{"formula": "wurtzite MnO", "sg": "P63mc", "case": "at 300 K", "xc": "r2SCAN+U", "median mean free path Λ of thermal energy carriers [nm]": 40, "κ-weighted median phonon speed [km s⁻¹]": 2.5, "median τ_ph (heat carriers) [ps]": 13}
{"formula": "Al2Se2Te2Zn", "sg": "P1, no. 1", "xc": "r2SCAN and r2SCAN+rVV10", "remark": "signs depend on the cell's orientation", "Pockels coefficient r32 [pm/V]": -0.45, "Pockels coefficient r42 [pm/V]": 0.43, "Pockels coefficient r11 [pm/V]": -0.43, "Pockels coefficient r23 [pm/V]": 0.36, "Pockels coefficient r51 [pm/V]": -0.32, "Pockels coefficient r13 [pm/V]": -0.26}
{"formula": "Ga2GeS4", "sg": "Cccm, no. 66", "xc": "DFT (r2SCAN)", "remark": "has imaginary modes", "frequency of the most unstable phonon mode [cm^-1]": -131, "largest phonon frequency in the Brillouin zone [cm^-1]": 413}
{"formula": "FeO12P3SrTi", "sg": "R3c, no. 161", "xc": "r2SCAN+U and HSE06", "remark": "has imaginary modes", "ω_LO,max [cm^-1]": 1243}
{"formula": "Ca3O6Pt", "sg": "R-3, no. 148", "xc": "DFT (r2SCAN)", "average vibrational frequency of the calcium atoms [cm^-1]": 221, "average vibrational frequency of the platinum atoms [cm^-1]": 196, "average vibrational frequency of the oxygen atoms [cm^-1]": 399}
{"formula": "BiCaLi", "sg": "Pnma, no. 62", "xc": "r2SCAN+rVV10", "lattice vibrational free energy at 50 K [meV per atom]": 32, "lattice vibrational free energy at 100 K [meV per atom]": 27, "lattice vibrational free energy at 200 K [meV per atom]": 6, "lattice vibrational free energy at 298 K [meV per atom]": -26, "lattice vibrational free energy at 600 K [meV per atom]": -166, "lattice vibrational free energy at 1000 K [meV per atom]": -410}
{"formula": "MgS3Zn2", "sg": "Imm2, no. 44", "xc": "DFT (r2SCAN)", "one-dimensional rms displacement of Mg atoms at 0 K [Å]": 0.059, "one-dimensional rms displacement of Zn atoms at 0 K [Å]": 0.048, "one-dimensional rms displacement of S atoms at 0 K [Å]": 0.051}
{"formula": "CrIn2O6Sc", "sg": "R3, no. 146", "case": "at T = 300 K", "xc": "r2SCAN+U", "lattice thermal conductivity (κ_l) along [100] [W/(m·K)]": 12, "κ_lat (b axis) [W/(m·K)]": 12, "phonon thermal conductivity parallel to c [W/(m·K)]": 12}